Computed values

CaPb<sub>4</sub>Se<sub>5</sub> (I4/m); PET-OMat-S (machine-learned potential); second-order elastic constant C<sub>44</sub> 15.22 GPa; maximum phonon frequency at Γ (simulation cell) 162.9 cm-1; Poisson's ratio (Voigt–Reuss–Hill average) 0.272; longitudinal wave velocity of the polycrystalline aggregate 3.339 km/s; v<sub>t</sub> (polycrystal) 1.870 km/s; Debye temperature derived from elastic moduli 200.8 K
SrMgAg<sub>5</sub> (I-4m2); PET-MAD-S 1.6 (machine-learned potential); second-order elastic constant C<sub>44</sub> 19.41 GPa; Poisson's ratio (Voigt–Reuss–Hill average) 0.319; longitudinal wave velocity of the polycrystalline aggregate 3.529 km/s; v<sub>t</sub> (polycrystal) 1.820 km/s; Debye temperature derived from elastic moduli 220.8 K
CdIn<sub>2</sub>PbO<sub>6</sub> (R3); SevenNet-l3i5 (machine-learned potential); second-order elastic constant C<sub>44</sub> 40.97 GPa; Poisson's ratio (Voigt–Reuss–Hill average) 0.344; longitudinal wave velocity of the polycrystalline aggregate 4.954 km/s; v<sub>t</sub> (polycrystal) 2.416 km/s; Debye temperature derived from elastic moduli 335.7 K
LiNbTe2 (P63/mmc); PET-OMat-S (machine-learned potential); second-order elastic constant C<sub>44</sub> 32.61 GPa; Poisson's ratio (Voigt–Reuss–Hill average) 0.235; longitudinal wave velocity of the polycrystalline aggregate 3.786 km/s; v<sub>t</sub> (polycrystal) 2.227 km/s; Debye temperature derived from elastic moduli 257.7 K
Ti<sub>2</sub>AuC (R-3m); MACE-MPA-0 (machine-learned potential); second-order elastic constant C<sub>44</sub> 56.30 GPa; Poisson's ratio (Voigt–Reuss–Hill average) 0.314; longitudinal wave velocity of the polycrystalline aggregate 4.964 km/s; v<sub>t</sub> (polycrystal) 2.586 km/s; Debye temperature derived from elastic moduli 356.1 K
AgIn<sub>2</sub>SbS<sub>2</sub> (I-4m2); PBEsol; second-order elastic constant C<sub>44</sub> 19.43 GPa; Poisson's ratio (Voigt–Reuss–Hill average) 0.366; longitudinal wave velocity of the polycrystalline aggregate 3.771 km/s; v<sub>t</sub> (polycrystal) 1.734 km/s; Debye temperature derived from elastic moduli 193.6 K
RaCaSe<sub>2</sub> (R-3m); PET-MAD-S 1.6 (machine-learned potential); second-order elastic constant C<sub>44</sub> 34.30 GPa; Poisson's ratio (Voigt–Reuss–Hill average) 0.236; longitudinal wave velocity of the polycrystalline aggregate 3.751 km/s; v<sub>t</sub> (polycrystal) 2.206 km/s; Debye temperature derived from elastic moduli 227.3 K
SrMg<sub>2</sub>H<sub>6</sub> (P4/mmm); MACE-MPA-0 (machine-learned potential); second-order elastic constant C<sub>44</sub> 21.86 GPa; Poisson's ratio (Voigt–Reuss–Hill average) 0.239; longitudinal wave velocity of the polycrystalline aggregate 6.056 km/s; v<sub>t</sub> (polycrystal) 3.549 km/s; Debye temperature derived from elastic moduli 497.5 K
Nb<sub>2</sub>W<sub>3</sub>Mo<sub>4</sub> (P-3m1); PET-MAD-S 1.6 (machine-learned potential); second-order elastic constant C<sub>44</sub> 101.9 GPa; Poisson's ratio (Voigt–Reuss–Hill average) 0.279; longitudinal wave velocity of the polycrystalline aggregate 5.002 km/s; v<sub>t</sub> (polycrystal) 2.772 km/s; Debye temperature derived from elastic moduli 362.9 K
BaCoNiP<sub>2</sub> (I-4m2); SevenNet-l3i5 (machine-learned potential); second-order elastic constant C<sub>44</sub> 29.97 GPa; Poisson's ratio (Voigt–Reuss–Hill average) 0.311; longitudinal wave velocity of the polycrystalline aggregate 4.490 km/s; v<sub>t</sub> (polycrystal) 2.351 km/s; Debye temperature derived from elastic moduli 297.0 K
Pd<sub>5</sub>InSb (P4/mmm); PET-OMat-S (machine-learned potential); second-order elastic constant C<sub>44</sub> 64.13 GPa; Poisson's ratio (Voigt–Reuss–Hill average) 0.345; longitudinal wave velocity of the polycrystalline aggregate 4.337 km/s; v<sub>t</sub> (polycrystal) 2.108 km/s; Debye temperature derived from elastic moduli 270.3 K
Zr3CoNi2Ga3 (P-62m); PET-OMat-S (machine-learned potential); second-order elastic constant C<sub>44</sub> 87.47 GPa; Poisson's ratio (Voigt–Reuss–Hill average) 0.312; longitudinal wave velocity of the polycrystalline aggregate 5.292 km/s; v<sub>t</sub> (polycrystal) 2.764 km/s; Debye temperature derived from elastic moduli 367.4 K
ScNiGe (P6<sub>3</sub>mc); PET-OMat-S (machine-learned potential); second-order elastic constant C<sub>44</sub> 63.02 GPa; Poisson's ratio (Voigt–Reuss–Hill average) 0.279; longitudinal wave velocity of the polycrystalline aggregate 5.543 km/s; v<sub>t</sub> (polycrystal) 3.068 km/s; Debye temperature derived from elastic moduli 405.5 K
Sn<sub>4</sub>Ge<sub>3</sub>Si<sub>3</sub> (R3m); PET-OMAD-S (machine-learned potential); second-order elastic constant C<sub>44</sub> 18.99 GPa; Poisson's ratio (Voigt–Reuss–Hill average) 0.319; theoretical Vickers hardness (H<sub>v</sub>, empirical model) 3.482 GPa; longitudinal wave velocity of the polycrystalline aggregate 4.201 km/s; v<sub>t</sub> (polycrystal) 2.167 km/s; Debye temperature derived from elastic moduli 243.0 K
TaV<sub>2</sub>N<sub>3</sub> (P31m); PET-OMAD-S (machine-learned potential); second-order elastic constant C<sub>44</sub> 44.56 GPa; Poisson's ratio (Voigt–Reuss–Hill average) 0.401; longitudinal wave velocity of the polycrystalline aggregate 6.004 km/s; v<sub>t</sub> (polycrystal) 2.445 km/s; Debye temperature derived from elastic moduli 368.6 K
Ta<sub>4</sub>MoPd (P4/mmm); EAM (force field); second-order elastic constant C<sub>44</sub> 88.66 GPa; Poisson's ratio (Voigt–Reuss–Hill average) 0.345; longitudinal wave velocity of the polycrystalline aggregate 4.402 km/s; v<sub>t</sub> (polycrystal) 2.142 km/s; Debye temperature derived from elastic moduli 276.3 K
KLi<sub>2</sub>P (R-3m); PET-OMat-S (machine-learned potential); second-order elastic constant C<sub>44</sub> 4.83 GPa; Poisson's ratio (Voigt–Reuss–Hill average) 0.229; longitudinal wave velocity of the polycrystalline aggregate 5.123 km/s; v<sub>t</sub> (polycrystal) 3.038 km/s; Debye temperature derived from elastic moduli 354.8 K
AuHg<sub>2</sub>GaTe<sub>4</sub> (I-42m); MACE-MPA-0 (machine-learned potential); second-order elastic constant C<sub>44</sub> 18.16 GPa; Poisson's ratio (Voigt–Reuss–Hill average) 0.347; longitudinal wave velocity of the polycrystalline aggregate 2.761 km/s; v<sub>t</sub> (polycrystal) 1.336 km/s; Debye temperature derived from elastic moduli 137.7 K
Sc<sub>3</sub>Ru<sub>3</sub>Ge<sub>2</sub>Si (P-62m); MACE-MPA-0 (machine-learned potential); second-order elastic constant C<sub>44</sub> 93.00 GPa; Poisson's ratio (Voigt–Reuss–Hill average) 0.287; longitudinal wave velocity of the polycrystalline aggregate 5.994 km/s; v<sub>t</sub> (polycrystal) 3.278 km/s; Debye temperature derived from elastic moduli 431.6 K
SrRuFeB2 (I-4m2); SevenNet-l3i5 (machine-learned potential); second-order elastic constant C<sub>44</sub> 28.95 GPa; Poisson's ratio (Voigt–Reuss–Hill average) 0.294; longitudinal wave velocity of the polycrystalline aggregate 4.953 km/s; v<sub>t</sub> (polycrystal) 2.674 km/s; Debye temperature derived from elastic moduli 357.6 K
Pb6HgSe7 (I4/mmm); SevenNet-0 (machine-learned potential); second-order elastic constant C<sub>44</sub> 11.74 GPa; Poisson's ratio (Voigt–Reuss–Hill average) 0.290
MgBePb<sub>2</sub>As<sub>4</sub> (I-4); r2SCAN; second-order elastic constant C<sub>44</sub> 36.03 GPa; Poisson's ratio (Voigt–Reuss–Hill average) 0.282; longitudinal wave velocity of the polycrystalline aggregate 3.889 km/s; v<sub>t</sub> (polycrystal) 2.141 km/s; Debye temperature derived from elastic moduli 239.4 K
In3TeSeS (P3m1, no. 156); PBEsol; second-order elastic constant C<sub>44</sub> 17.03 GPa; unscreened plasma energy averaged over polarisation directions 5.351 eV; ħω_p,ab 5.211 eV; ħω_p,c 5.620 eV; direction-averaged ρλ 14.15 10⁻¹⁶ Ω m²; resistivity–mean free path product in the basal plane 14.55 10⁻¹⁶ Ω m²
GeGaSbSe (P3m1); LDA; second-order elastic constant C<sub>44</sub> 19.82 GPa; Poisson's ratio (Voigt–Reuss–Hill average) 0.243
MgRh2CuB (P4/mmm, no. 123); PBEsol; second-order elastic constant C<sub>44</sub> 40.17 GPa; unscreened plasma energy averaged over polarisation directions 2.292 eV; ħω_p,ab 2.262 eV; ħω_p,c 2.351 eV; direction-averaged ρλ 54.47 10⁻¹⁶ Ω m²; resistivity–mean free path product in the basal plane 58.88 10⁻¹⁶ Ω m²
Rh<sub>2</sub>Ge (P-62m); PET-OMAD-S (machine-learned potential); second-order elastic constant C<sub>44</sub> 85.97 GPa; Poisson's ratio (Voigt–Reuss–Hill average) 0.376; longitudinal wave velocity of the polycrystalline aggregate 5.217 km/s; v<sub>t</sub> (polycrystal) 2.328 km/s; Debye temperature derived from elastic moduli 324.0 K
GaAl<sub>6</sub>P<sub>7</sub> (R3m); PET-OMat-S (machine-learned potential); second-order elastic constant C<sub>44</sub> 42.42 GPa; Poisson's ratio (Voigt–Reuss–Hill average) 0.254; theoretical Vickers hardness (H<sub>v</sub>, empirical model) 7.200 GPa; longitudinal wave velocity of the polycrystalline aggregate 7.535 km/s; v<sub>t</sub> (polycrystal) 4.327 km/s; Debye temperature derived from elastic moduli 519.6 K
strontium magnesium fluoride (I4<sub>1</sub>/a); HSE06 (remark: doubtful: the cell is unstable against strain in DFT); second-order elastic constant C<sub>44</sub> 22.56 GPa; Poisson's ratio (Voigt–Reuss–Hill average) 0.358; longitudinal wave velocity of the polycrystalline aggregate 4.924 km/s; v<sub>t</sub> (polycrystal) 2.313 km/s; Debye temperature derived from elastic moduli 318.8 K
tetragonal silicon disulfide (I-42d); PET-OMAD-S (machine-learned potential); second-order elastic constant C<sub>44</sub> 30.76 GPa; Poisson's ratio (Voigt–Reuss–Hill average) 0.241; longitudinal wave velocity of the polycrystalline aggregate 4.313 km/s; v<sub>t</sub> (polycrystal) 2.520 km/s; Debye temperature derived from elastic moduli 298.0 K
Rb<sub>4</sub>TlBr<sub>5</sub> (I4); HSE12s; second-order elastic constant C<sub>44</sub> 4.20 GPa; maximum phonon frequency at Γ (simulation cell) 88.86 cm-1; Poisson's ratio (Voigt–Reuss–Hill average) 0.286; longitudinal wave velocity of the polycrystalline aggregate 2.447 km/s; v<sub>t</sub> (polycrystal) 1.339 km/s; Debye temperature derived from elastic moduli 128.7 K
MoPt2Al (P4/mmm); MACE-MPA-0 (machine-learned potential); second-order elastic constant C<sub>44</sub> 124.1 GPa; Poisson's ratio (Voigt–Reuss–Hill average) 0.335; longitudinal wave velocity of the polycrystalline aggregate 4.835 km/s; v<sub>t</sub> (polycrystal) 2.408 km/s; Debye temperature derived from elastic moduli 328.0 K
VMnCd (I4mm); MACE-MPA-0 (machine-learned potential); second-order elastic constant C<sub>44</sub> 72.54 GPa; Poisson's ratio (Voigt–Reuss–Hill average) 0.254; longitudinal wave velocity of the polycrystalline aggregate 4.631 km/s; v<sub>t</sub> (polycrystal) 2.659 km/s; Debye temperature derived from elastic moduli 355.0 K